Q: What does transition-state theory on ωB97M-V//r²SCAN+rVV10 give for the reaction O-H* + MoO2Cl2 → O-MoO2Cl* + HCl at a full inhibitor layer of methanesulfonic acid (bound by MeSO3H + OH* → CH3SO3* + H2O; 3.4 per nm²), less one molecule per cell, on amorphous SiO₂ with 4.1 OH/nm² (A = 1.45 nm², P = 10 Pa) (remark: not checked against measurements; one patch of a glass that a learned potential made; the slab has a lower form; with estimated vibrations)?
A: The log₁₀ of the net reaction rate per surface site (s⁻¹) at 250 °C, side reactions ignored is -2.7, the log₁₀ of the net reaction rate per surface site (s⁻¹) at 400 °C, side reactions ignored is -2.4 and the log₁₀ of the net reaction rate per surface site (s⁻¹) at 550 °C, side reactions ignored is -2.1.

Task: estimate the LAK on r²SCAN geometries result for a Ga atom (bonded to 4 O at 1.76 to 1.90 Å) in amorphous InGaZnO₄ with a low mass density of 5.53 g cm⁻³ (defect-free, melt-quenched sample 5) (remark: such values missed their lab check; a learned potential made the glass).
Answer: ⁷¹Ga QCC (C_Q) -26.5 MHz